Simulation summary

- amorphous indium gallium oxide with an atomic In:Ga ratio of 1:2, O atom (bonded to 1 In and 2 Ga at 1.87 to 2.23 Å), defect-free, quenched sample 7: r²SCAN (remark: such values missed their lab check; a learned potential made the glass) quadrupole coupling C_Q of ¹⁷O 5.45 MHz, field-gradient asymmetry η 0.60
- amorphous In-Ga-Zn oxide (In:Ga:Zn = 3:2:1), O atom (bonded to 3 In and 1 Zn; 2.88 Å from the defect) at an O vacancy holding two H (charge +2; as one H on metal and a hydroxyl; the missing O was bonded to 2 In, 1 Ga and 1 Zn; nearest metals Zn at 1.8 Å, Ga at 1.9 Å, In at 2.8 Å, In at 2.8 Å and In at 3.2 Å): LAK on r²SCAN geometries (remark: such values missed their lab check; a learned potential made the glass; the sign means little, as η is near 1) quadrupole coupling C_Q of ¹⁷O 1.78 MHz
- amorphous indium zinc oxide with an atomic In:Zn ratio of 1:2, O atom (bonded to 4 In; 2.67 Å from the defect) at an O vacancy (charge +2; the missing O was bonded to 2 In and 2 Zn; nearest metals Zn at 2.1 Å, Zn at 2.3 Å, In at 2.4 Å, In at 2.4 Å and Zn at 2.8 Å): HSE06 on r²SCAN geometries (remark: such values missed their lab check; a learned potential made the glass; includes a lasting rearrangement of the glass) quadrupole coupling C_Q of ¹⁷O 1.88 MHz
- amorphous gallium zinc oxide with an atomic Ga:Zn ratio of 5:1, O atom (bonded to 2 Ga and 1 Zn; 2.37 Å from the defect) at an O vacancy (charge +2; the missing O was bonded to 3 Ga; nearest metals Ga at 1.8 Å, Ga at 2.4 Å, Ga at 2.6 Å, Ga at 2.9 Å and Ga at 3.3 Å): r²SCAN (remark: such values missed their lab check; a learned potential made the glass; includes a lasting rearrangement of the glass) quadrupole coupling C_Q of ¹⁷O 5.94 MHz, field-gradient asymmetry η 0.77
- amorphous indium gallium oxide with an atomic In:Ga ratio of 1:5, O atom (bonded to 4 Ga at 1.94 to 2.15 Å), defect-free, quenched sample 7: r²SCAN (remark: such values missed their lab check; a learned potential made the glass) quadrupole coupling C_Q of ¹⁷O -2.52 MHz, field-gradient asymmetry η 0.86
- amorphous In-Zn oxide (In:Zn = 1:5), O atom (bonded to 1 In and 3 Zn; 3.33 Å from the defect) at two interstitial H from a split H2 (charge 0; as one H on metal and a hydroxyl; the metals nearest to either H are Zn at 1.6 Å, Zn at 2.4 Å, Zn at 2.5 Å, In at 2.6 Å and In at 2.7 Å): r²SCAN (remark: such values missed their lab check; a learned potential made the glass; includes a lasting rearrangement of the glass) quadrupole coupling C_Q of ¹⁷O -2.03 MHz, field-gradient asymmetry η 0.36
- amorphous In-Ga-Zn oxide (In:Ga:Zn = 2:1:3), O atom (bonded to 1 In, 1 Ga and 1 Zn; 3.51 Å from the defect) at interstitial H (charge -1; as a hydroxyl; nearest metals Zn at 2.5 Å, In at 2.7 Å, Zn at 2.7 Å, Zn at 2.8 Å and In at 3.1 Å): r²SCAN (remark: such values missed their lab check; a learned potential made the glass; metals trap two of the electrons, and in HSE06 such forms are almost never as stable as charge +1; includes a lasting rearrangement of the glass) quadrupole coupling C_Q of ¹⁷O 5.09 MHz, field-gradient asymmetry η 0.41
- amorphous Ga-Zn oxide (Ga:Zn = 1:5), O atom (bonded to 5 Zn at 1.94 to 2.26 Å), defect-free, quenched sample 7: HSE06 on r²SCAN geometries (remark: such values missed their lab check; a learned potential made the glass) quadrupole coupling C_Q of ¹⁷O 2.54 MHz